Compound, Symmetry, Case, Method, Remark, Result
Ru4Pd4Sb3As, P-43m, -, PET-OMAD-S (machine-learned potential), -, bulk modulus 166 GPa
Pd2In3, P-3m1, "Re substituting for Pd, 1 in 12", DFT (r2SCAN), doubtful, density of states within about 0.4 eV of the Fermi level 0.327 states/eV per atom
La6SnBi, "P4/mmm, no. 123", "Mg_Sn, 1/4 substitution", DFT (PBEsol), -, substitution energy 2.1 eV
InGaAl2B2Sb6, C2, -, LAK, -, calculated band gap 0.2 eV
In4NPAs2, "Pmm2, no. 25", "Sb_P, 1/4 substitution", MS-PBEl, doubtful: it includes the strain energy of another functional's geometry, substitution energy 0.3 eV
TaNb2MoS8, "Pmm2, no. 25", "Mo_Nb (q = 0) (site 2 of 2), simulation box of 24 atoms", r²SCAN+D3(BJ), -, mean outward shift of the defect site's first shell of neighbours -0.035 Å; largest shift of a host atom 0.085 Å
VNi3Se4, "P-43m, no. 215", "v_Se (q = 0), 32-site supercell, all Δμ = 0 relative to the elemental phases", DFT (PBEsol), -, defect formation energy 3.1 eV
Ti2PdGe2, "P4/mbm, no. 127", -, WC, -, calculated band gap 0.0 eV
BaAl2Se2Te2, "Cccm, no. 66", -, DFT (r2SCAN), -, hole mass (harmonic mean over directions) 0.686 m_e
Mg2GeSiN4, "Pmn2_1, no. 31", -, hybrid DFT (HSE06), -, energy of formation -0.9 eV/atom
Sn2GeTe3Se, Cm, -, DFT (PBEsol), -, bulk modulus 35 GPa
AgCu9 (1 1 0) surface, "P4/m, no. 83", 12.2 Å slab, DFT (PBEsol), doubtful, density of states within about 0.2 eV of the Fermi level 0.301 states/eV per atom